crystal & symmetry & lab value & method & remark & result \\
\hline
SrMg2O3 & Cmc21 & - & HSE06 & - & calculated VBM–CBM gap 4.9 eV \\
SrSiTeO6 & P312 & - & r2SCAN & - & mass density 4.88 g cm⁻³; formation energy with respect to competing phases 9 meV atom⁻¹; cohesive energy 5.17 eV/atom \\
ordered CdGeAs$_{0.5}$P$_{1.5}$ & C2, #5 & - & r²SCAN+rVV10 & - & compression modulus 73 GPa \\
Ru2Ge3 & Pbcn & - & r2SCAN & - & r2SCAN-BTE κ$_{l}$ ∥ a at 300 K 2.30 W/m·K; κ$_{L}$ along b at 300 K (r2SCAN, phonon BTE) 2.57 W/m·K; lattice thermal conductivity κ$_{L}$ in the c direction at 300 K from the phonon BTE with the r2SCAN functional 3.20 W/m·K; phonon mean free path at 50% cumulative lattice thermal conductivity at 300 K (BTE, r2SCAN) 29.1 nm; lattice contribution to the thermal conductivity at 300 K (directional average, single isotope per element, r2SCAN + BTE) 2.77 W/m·K; relative weight of four-phonon processes in the scattering of heat-conducting phonons at 300 K (r2SCAN Boltzmann transport) 7.8 % \\
Ni$_{8}$Rh$_{3}$(010) & C2/m, #12 & - & r2SCAN & - & work function Φ 4.9 eV \\
LiAlTe$_{2}$(101) & I$\bar{4}$2d, #122 & - & r²SCAN+rVV10 & - & surface formation energy 0.5 J m⁻² \\
BaAg$_{2}$GeS$_{4}$ & I222, #23 & BaAg2GeS4 (tetragonal, I-42m): density 4.93 g/cm³ (calculated from X-ray cell) & r²SCAN+rVV10 & - & mass density 4.93 g cm⁻³; formation energy with respect to competing phases -33 meV atom⁻¹; cohesive energy 4.05 eV/atom \\
Y$_{3}$Pd$_{2}$Au$_{3}$ & P4/mmm, #123 & - & r2SCAN & with spin-orbit coupling & formation energy with respect to competing phases 46 meV atom⁻¹ \\
ScO & Pmmn, #59 & - & r2SCAN & - & cell volume per atom 14 Å^3/atom \\
BiAsSe3 & Pnma & - & HSE06+D3 & - & E$_{f}$ -0.2 eV/atom \\
La$_{2}$InN & Cmcm, #63 & - & Boltzmann equation in the hybrid HSE06 & without scattering by electrons; metallic, and in good metals electrons carry most of the heat; the lattice part leaves out scattering by electrons, so may be too high & ratio of largest to smallest principal lattice thermal conductivity at 300 K from the phonon Boltzmann equation at the HSE06 level 2.29; LTC in the most thermally resistive direction at 300 K from the phonon Boltzmann equation at the HSE06 level 1.71 W/m·K; κ$_{l}$,avg (HSE06, T = 300 K) 2.85 W/m·K \\
BaMn3Ti18O38 & R-3 & - & r²SCAN+U & the magnetic order is undecided & largest site-resolved magnetic moment 4.29 μB; magnetization 0.19 T; energy change from FM to the most stable non-FM ordering -4 meV per magnetic atom \\